Simulation summary

## clean Mo(110), reaction C6H17N2Si* + H2 → SiMe2(NMe2)2 + H* at a full inhibitor layer of bis(dimethylamino)dimethylsilane (bound by SiMe2(NMe2)2 → SiC6H17N2* + ½ H2; 2.0 per nm²), 1.54 nm² cell
RPBE//r2SCAN+rVV10 results
remark: r2SCAN+rVV10 missed its lab check on layers' densities and losses
reaction energy to the adsorbed products, relative to the separated reactants: -0.29 eV
ΔE_rxn (separated reactants → separated products): -2.47 eV
product desorption energy: -2.18 eV

## (0001) surface of ruthenium carrying 6.0 Cl per nm² on the terrace, etch step *RuCl2 + *Cl → RuCl3(g) (the Ru is an adatom, and takes Cl from the terrace), 1.01 nm² cell
rev-vdW-DF2//r2SCAN+rVV10 results
remark: not checked against measurements; the product is barely a minimum
energy of reaction to the adsorbed products, desorption energy not included: 0.08 eV